Simulation summary

elementary step MoOCl₄* → MoOCl₃* + Cl* on NH-covered Mo(110) with 5.3 preadsorbed NH per nm², periodic surface cell of 1.12 square nanometres
functional: harmonic transition-state theory on RPBE//rev-vdW-DF2
remark: the layer rearranges into a higher form than its reference, and a lower one may exist; a pose with a barely broken bond is lower; an adsorbed state may be short-lived; it may split as it lands; no saddle, as the path falls straight to the products; may be too fast, as any rise to the separated fragments isn't counted
lg(k_fwd/s⁻¹) at 200 °C: 12.4
lg(k_fwd/s⁻¹) at 300 °C: 12.4
lg(k_fwd/s⁻¹) at 400 °C: 12.4

addition of H₂O to aqueous [Si(C₂H₄NO₂)₂(OH)₂] with loss of H⁺ to form [Si(C₂H₄NO₂)₂(OH)₃]⁻, ligand, in any protonation state: glycinate
functional: PBE0-D3(BJ)/SMD//B3LYP-D4 with 12 explicit outer waters
remark: the same calculation in ωB97M-V/SMD missed its lab check; the method's mean absolute error on like measurements is 2.2 log units
acid dissociation constant (pKa) at 25 °C: 12.6

a-In–Ga–Zn–O with cation ratio In:Ga:Zn = 5:1:3, Zn atom (bonded to 4 O; 2.67 Å from the defect) at interstitial H (charge -1; as a hydroxyl; nearest metals Zn at 2.7 Å, In at 2.8 Å, In at 2.8 Å, In at 2.8 Å and Zn at 2.9 Å)
functional: r2SCAN
remark: not checked against measurements; a learned potential made the glass; it may ionize in a larger cell; metals trap two of the electrons, and in HSE06 such forms are almost never as stable as charge +1; includes a lasting rearrangement of the glass; without the cell's charged background, about 0.2 eV higher per unit of positive charge; with the core hole its sign may differ
Zn 1s BE shift (initial state only) vs. mean Zn BE of the defect-free film: 0.08 eV
change in the atom's initial-state Zn 1s binding energy on introducing the defect: 0.29 eV

a free-standing (100) film of 8 cation layers cut from tetragonal (P42/nmc) HfO2, indexed on a 3.6 × 3.6 × 5.2 Å cell, 1×2 cell, bare
functional: one-shot HSE06 on r²SCAN+rVV10 orbitals and geometries
remark: not checked against measurements; it may have no barrier to the lower form; only metastable
surface energy per unit area (mean of both faces): 1.52 J/m^2
energy with respect to the bulk monoclinic (P21/c) phase: 592.2 meV per cation

α-quartz SiO2(0001) with 9.7 geminal silanols per nm², surface O atom (bonded to Si, and to Hf of the adsorbate; accepting an H bond from O; 0.4 Å above the adsorbate-free surface's top heavy atom) beside reacted HfCp(NMe2)3 (turned into C11H25HfN3 (with H2 from the slab, on O)), coverage 0.70 per nm²
functional: r²SCAN on r²SCAN+rVV10 geometries
remark: other products may be lower
ground-state Bader charge of O: -1.47 e
Bader charge on O in the core-hole state, including the charge of the hole: -0.85 e

a-GaZnO (Ga:Zn = 1:5), O vacancy (charge +1; the missing O was bonded to 4 Zn; nearest metals Zn at 1.8 Å, Zn at 1.9 Å, Zn at 2.4 Å, Zn at 3.0 Å and Zn at 3.1 Å)
functional: HSE06
remark: not checked against measurements; a learned potential made the glass
energy measured from the midpoint of the two neighbouring charge states' energies (never thermodynamically stable if positive): 0.51 eV

Be-doped rock-salt MgO (2 Be replacing Mg in 16 formula units), one quasi-random cell, (001) film clamped to the lattice of VN, space group P1, pseudocubic axes a ≤ b
functional: r²SCAN+rVV10
remark: not checked against measurements
cell parameter a: 4.090 Å
b-axis length: 4.106 Å
lattice parameter c: 4.210 Å
cell volume divided by the number of formula units: 17.67 Å^3
largest cell-angle deviation Δθ_max from 90°: 0.5 deg

NH₂ on unpassivated, bare Rh(111), molecularly adsorbed at 1.01 per nm²
functional: RPBE
length of the shortest adsorbate-to-surface N-Rh bond: 2.08 Å

solid Nb(C5H15N2Si)2(NHtBu)(NtBu) (C5H15N2Si has SMILES CN(C)[N-][Si](C)(C)C), P21/c molecular crystal, primitive cell of 4 formula units, disorder represented by an ordered model
functional: rev-vdW-DF2
dens.: 1.204 g cm⁻³
lattice parameter (unique axis): 29.860 Å

indium gallium zinc oxide in No. 160, Co_Ga defect, ordered supercell, q = 0, 2 unpaired spins
functional: HSE06
shortest Co–O interatomic distance: 1.86 Å
spring constant for stretching between cobalt and the closest oxygen atom: 8.5 eV/Å²
distance from Co to each of its 2nd to 4th closest O neighbours: 1.93 Å
k_stretch(Co–O) for the 2nd–4th closest O atoms to Co: 5.5 eV/Å²
interatomic distance r(Co–O) to the 5th closest O atom: 1.93 Å
k_stretch(Co–O) for the 5th nearest O: 6.2 eV/Å²

gallium nitride, Ge_N defect, overall spin moment 1 μB when the defect charge is +4, 2 μB when it is +3, metastable arrangement when it is +4
functional: DD-r²SCAN + one-dimensional multiphonon theory with HSE06 coupling
remark: it has rearranged away from the named sites; one charge is never the lowest (negative U); the same atoms are lower as another defect; the spin is unsure; one vibration describes it poorly; the repulsion is overstated; such values missed their lab check badly, and real capture can be far faster
σ_p (direct multiphonon, 300 K, q = +3): 4.2e-22 cm²

C at the (114)[11̄0] Σ9 STGB of bcc W, interstitial, 1.17 solute atoms/nm²
functional: r2SCAN
shortest carbon-tungsten distance: 2.19 Å
QTAIM (Bader) atomic charge of the C solute: -1.65 e
dilation normal to the GB plane relative to the clean GB: 0.03 Å

γ-indium monoselenide, B_Se defect, site 3a, first coordination shell 3 × In, average site–In distance 2.65 Å
functional: r²SCAN+rVV10
shortest B–In bond length, q = 0: 2.25 Å
off-center distance of the B dopant, charge state 0: 1.57 Å
shortest B–In bond length, q = -1: 2.22 Å
off-center distance of the B dopant, charge state -1: 1.47 Å

H-covered Si(001)-2×1, with its top three layers of Ge, reaction H* + H* → H2(g) (recombinative desorption) at neighbouring atoms of two dimers in one row (Ge-H and Ge-H), 2.36 nm² simulation cell
functional: rev-vdW-DF2//r²SCAN+rVV10
remark: r2SCAN+rVV10 missed its lab check on barriers; its electronic state is in doubt; no saddle was found
activation barrier: 1.37 eV

polar α-In₂Se₃-type monolayer Ga₂S₃ covered with a monolayer of SnS₂, SnS₂ (1×1) on the four-coordinate face of the polar monolayer (1×1), the latter strained to match and polarized toward the interface
functional: HSE06 on r²SCAN+rVV10 geometries
remark: not checked against measurements
calculated energy gap: 1.09 eV

splitting of a free SnH₂(NH₂) molecule into neutral SnH(NH₂) and H fragments
functional: ωB97M-V//ωB97X-D3(BJ)
remark: not checked against measurements
bond dissociation energy at 0 K: 1.49 eV

D022 Al3Hf in I4/mmm, (101) top surface, current along [010], single crystal with fully diffuse surfaces, D022 structure
functional: r²SCAN + a Boltzmann size-effect model
remark: not checked against measurements; its bulk resistivity comes from a calculation that missed its lab check
295 K resistivity of a square nanowire, 5 nm × 5 nm cross-section: 44.5 μΩ·cm
295 K resistivity of a square nanowire, 10 nm × 10 nm cross-section: 26.9 μΩ·cm
295 K resistivity of a square nanowire, 20 nm × 20 nm cross-section: 17.8 μΩ·cm

β-Si₃N₄ (0001) facet functionalized with NH₂ at 6.0/nm² and NH at 6.0/nm², surface N atom (bonded to 2 H and Si, and to Hf of the adsorbate; donating an H bond to Cl, donating an H bond to N; level with the adsorbate-free surface's top heavy atom; one of 3 alike) beside the adsorbed product of the step N-HfCl3* + NH3 → N-HfCl2(NH2)* + HCl (earlier: HfCl4 binds at N-H and loses Cl as HCl), adsorbed at a surface density of 0.67 × 10¹⁴ per cm²
functional: PBEsol ΔSCF on r²SCAN+rVV10 geometries
remark: its lab check passed, but had no case like this; the product may have lower forms
BE(N 1s) relative to E_vac of the surface prior to adsorption (single-line experimental calibration): 402.13 eV
N 1s chemical shift referenced to the substrate's own N 1s line: 1.58 eV

a-In–Ga–Zn–O with cation ratio In:Ga:Zn = 5:1:6, O atom (bonded to 2 In and 2 Zn; 3.65 Å from the defect) at interstitial H (charge +1; as a hydroxyl; nearest metals Zn at 2.5 Å, In at 2.6 Å, In at 2.7 Å, In at 3.1 Å and Ga at 3.2 Å)
functional: r2SCAN
remark: such values missed their lab check; a learned potential made the glass
nuclear quadrupole coupling constant C_Q of ¹⁷O: -3.10 MHz
electric-field-gradient (EFG) asymmetry η: 0.37

Si₃₆F₈O₆₈ model of FSG (SiOF) containing 7 atom % F, reaction Si-F + HBr → Si-Br + HF of one molecule with one Si-F bond, r(Si–F) = 1.59 Å, one bond selected for low E_TS, attacked Si CN = 1 (F) + 3 (O), leaving F CN = 1 (Si)
functional: PBE0-D3(BJ) on r²SCAN+rVV10 geometries
remark: the glass is a bond-switching model
calculated supercell bandgap at the Γ point prior to insertion of the molecule: 8.41 eV
calculated E_g(Γ) of the cell in the reactant complex: 7.20 eV
calculated E_g(Γ) at the transition state: 7.15 eV
calculated Γ-point band gap of the product supercell: 7.72 eV

a free-standing (10-10) film of 6 cation layers cut from wurtzite (P63mc) AlN, at +2% biaxial strain, bare
functional: r²SCAN+rVV10
remark: this method missed its lab check
interlayer relaxation between cation layers 1 and 2 relative to the bulk (numbered from the surface, averaged over both faces): -3.2 %
interlayer relaxation between cation layers 2 and 3 relative to the bulk (numbered from the surface, averaged over both faces): -1.2 %
interlayer relaxation between cation layers 3 and 4 relative to the bulk (numbered from the surface, averaged over both faces): -0.3 %

reaction Ni(dmap)2(g) + Si2H6(g) → NiSi2(s) + 2 CH3N(CH3)CH2C(CH3)O(g) + 4 H2(g), dmap: 1-dimethylamino-2-propoxide
functional: ωB97M(2) with measured sublimation enthalpies and rev-vdW-DF2's formation energy of the solid
remark: the same calculation in ωB97M-V missed its lab check
reaction enthalpy ΔH at T = 298 K: 0.02 eV

tantalum disilicide in No. 180, Ge_Si defect
functional: r²SCAN + defect scattering theory
remark: not checked against measurements
Δρ_0,avg/c in the dilute limit: 0.949 μΩ cm per at.%
dilute-limit defect resistivity per at.% for current along a: 1.17 μΩ cm per at.%
residual resistivity increase per at.% of defects along [001], dilute limit: 0.500 μΩ cm per at.%

scandium trialuminide in No. 221, carbon diffusing interstitially, p(CH₄) = p(H₂) = 1 bar, assuming a dilute solution and no compound formation
functional: RPBE + harmonic transition-state theory on rescaled r²SCAN geometries and vibrations
remark: not checked against measurements
log₁₀ of the permeability Φ (atoms m⁻¹ s⁻¹) at 100 °C: -22.7
log₁₀ of the permeability Φ (atoms m⁻¹ s⁻¹) at 400 °C: 0.1
log₁₀ of the permeability Φ (atoms m⁻¹ s⁻¹) at 800 °C: 10.8